DFT results

HSE06 gives Ga5PAs2Sb2 (space group Imm2) a lowest optical phonon at the zone centre (negative if imaginary) of 51.98 cm⁻¹.
r2SCAN predicts that CuTaHf (space group I4mm) has a volume of 17.3 Å³ per atom.